Calculated properties

MACE-MPA-0 (machine-learned potential) predicts that Ge4SiC3 in P3m1 (remark: without LO-TO splitting) has a highest phonon wavenumber at q = 0 (without LO–TO splitting) of 717 cm^-1.